Calculated properties

hexagonal Pd2Sn (P63/mmc)
functional: r²SCAN
energy of formation: -0.50 eV/atom

Fe2P-type dipalladium silicide
functional: r²SCAN
energy of formation: -0.69 eV/atom
experiment: formation enthalpy -240 kJ/mol (298 K)

tetragonal La2Li3AlSn4 (P-4m2)
functional: HSE
remark: doubtful: it includes the strain energy of another functional's geometry
energy of formation: -0.66 eV/atom

monoclinic Ge2Se3 (C2/c)
functional: GGA-PBEsol
energy of formation: -0.10 eV/atom

tetragonal Zn2STe (I-42d)
functional: r2SCAN+rVV10
energy of formation: -0.74 eV/atom

monoclinic In2Ga4Te3S3 (Cm)
functional: optB88-vdW
energy of formation: -0.51 eV/atom

CsAuF4 (P4/mmm)
functional: RPA@r2SCAN
energy of formation: -1.57 eV/atom

tetragonal CoNi2Si6 (I4/mmm)
functional: GGA-PBEsol
energy of formation: -0.53 eV/atom